Task: estimate the r²SCAN result for Rb2Si4O9 [P63/m] (at 300 K).
Answer: size of cubic forces relative to harmonic forces in per cent for classical thermal motion 13, percentage share of four-phonon interactions in the scattering of heat-conducting phonons 7 and 100 × κ_C/(κ_P + κ_C) 11

Task: estimate the r²SCAN result for triclinic NdBO3.
Answer: band center of the strongest IR absorption 1326 cm-1, highest infrared intensity among the vibrational modes 1156 km/mol, total IR intensity 4580 km/mol and highest LO frequency of the IR-active modes 1449 cm-1

Task: estimate the r²SCAN result for Gd2S3 [Pnma] (at 600 K).
Answer: κ_lat 1.3 W m⁻¹ K⁻¹, isotopically pure lattice thermal conductivity 1.3 W m⁻¹ K⁻¹, lattice thermal conductivity including grain-boundary scattering (100 nm grains) 1.1 W m⁻¹ K⁻¹, lattice thermal diffusivity 0.72 mm²/s, volumetric heat capacity at constant volume 1.83 MJ/(m³ K) and specific-heat-weighted anharmonic phonon linewidth in percent of frequency 4.7

Q: What does r²SCAN give for Zn2SnSiN4 [I-4]?
A: The mean energy of the longitudinal polar phonons is 81 meV.

Q: What does HSE06 + SOC give for electrons in Ga2SnTe [I-42d]?
A: The absolute Seebeck coefficient S(T = 600 K) at doping level N = 1e+18 cm⁻³ is -272 uV/K, the absolute Seebeck coefficient S(T = 600 K) at doping level N = 1e+19 cm⁻³ is -200 uV/K and the absolute Seebeck coefficient S(T = 600 K) at doping level N = 1e+20 cm⁻³ is -142 uV/K.

Q: What does HSE06 + SOC give for P-Cu2MoS4?
A: The 900 K intrinsic carrier concentration is 4e+15 per cm³.

Measurements on Ba3Al2P4 (orthorhombic) find a density of 4.042 g/cm³ (200 K, calculated from X-ray cell).
Q: What does r2SCAN+rVV10 give for Ba3Al2P4 (barium aluminum phosphide) [Pnma, orthorhombic]?
A: The energy above the hull (EAH) is 0.0 meV atom⁻¹, the atomization energy per atom is 4.34 eV atom⁻¹ and the crystallographic density D_x is 4.03 g/cm³.

Q: What does r2SCAN+U give for SrMn3(P2O7)2 [P2_1/c, monoclinic]?
A: The average vibrational frequency of the strontium atoms is 118 cm-1, the average vibrational frequency of the manganese atoms is 186 cm-1, the average vibrational frequency of the phosphorus atoms is 641 cm-1 and the average vibrational frequency of the oxygen atoms is 511 cm-1.

Q: What does r2SCAN+U give for Mn3O2F4 [P4_2/mnm, tetragonal]?
A: The 298 K rms displacement ⟨u_c²⟩^(1/2) of manganese atoms is 0.065 angstrom, the rms displacement of Mn perpendicular to c at 298 K is 0.084 angstrom, the 298 K rms displacement ⟨u_c²⟩^(1/2) of oxygen atoms is 0.075 angstrom, the rms displacement of O perpendicular to c at 298 K is 0.103 angstrom, the 298 K rms displacement ⟨u_c²⟩^(1/2) of fluorine atoms is 0.087 angstrom and the rms displacement of F perpendicular to c at 298 K is 0.109 angstrom.

Task: estimate the r²SCAN result for Pt2SeS [P-4m2, tetragonal] (at T = 300 K).
Answer: size of cubic forces relative to harmonic forces in per cent for classical thermal motion 14, percentage share of four-phonon interactions in the scattering of heat-conducting phonons 9 and 100 × κ_C/(κ_P + κ_C) 0.00

Task: estimate the r²SCAN result for zabuyelite (Li2CO3) [C2/c, monoclinic].
Answer: nearest-neighbour bond length d(C–O) 1.27 angstrom and nearest-neighbour bond length d(Li–O) 1.89 angstrom

Q: What does HSE give for electrons in Ge3Si2O(PO4)6 [P-31c, trigonal]?
A: The absolute Seebeck coefficient S(T = 900 K) at doping level N = 1e+18 cm⁻³ is -578 uV/K, the absolute Seebeck coefficient S(T = 900 K) at doping level N = 1e+19 cm⁻³ is -381 uV/K, the absolute Seebeck coefficient S(T = 900 K) at doping level N = 1e+20 cm⁻³ is -191 uV/K and the absolute Seebeck coefficient S(T = 900 K) at doping level N = 1e+21 cm⁻³ is -40 uV/K.

Q: What does r2SCAN+U give for FeAl2TeO8 [Cmmm] (at 600 K)?
A: The size of cubic forces relative to harmonic forces in per cent for classical thermal motion is 16, the percentage share of four-phonon interactions in the scattering of heat-conducting phonons is 6 and the 100 × κ_C/(κ_P + κ_C) is 4.

Task: estimate the r2SCAN + SOC result for electrons in Ca2TiSnSi2O10 [P-1, triclinic] (remark: The electrons are so heavy that they may hop rather than move in bands, which the calculation assumes).
Answer: absolute Seebeck coefficient S(T = 900 K) at doping level N = 1e+18 cm⁻³ -787 uV/K, absolute Seebeck coefficient S(T = 900 K) at doping level N = 1e+19 cm⁻³ -589 uV/K, absolute Seebeck coefficient S(T = 900 K) at doping level N = 1e+20 cm⁻³ -390 uV/K and absolute Seebeck coefficient S(T = 900 K) at doping level N = 1e+21 cm⁻³ -184 uV/K

Task: estimate the r2SCAN+rVV10 result for C4H12N2S2Zn [C2/c, monoclinic].
Answer: heat capacity per unit mass at constant volume and 298 K 0.897 J/(g K)

Q: What does r²SCAN give for SrZr(PO4)2 [P-1, triclinic]?
A: The root-mean-square displacement of strontium atoms along a at 298 K is 0.110 angstrom, the square root of the b-axis mean-square displacement of Sr at 298 K is 0.083 angstrom, the 298 K rms displacement ⟨u_c²⟩^(1/2) of strontium atoms is 0.108 angstrom, the root-mean-square displacement of zirconium atoms along a at 298 K is 0.065 angstrom, the square root of the b-axis mean-square displacement of Zr at 298 K is 0.071 angstrom and the 298 K rms displacement ⟨u_c²⟩^(1/2) of zirconium atoms is 0.070 angstrom.